α-PdCl₂ (110), reaction Pd* + 2 Cl* + 2 CH3CN(g) → Pd vacancy + PdCl2(CH3CN)2(g) at a top Pd atom (originally bonded to 4 Cl), 1.55 nm² cell by RPBE//r²SCAN+rVV10 (remark: not checked against measurements) → overall energy of reaction per atom etched 0.33 eV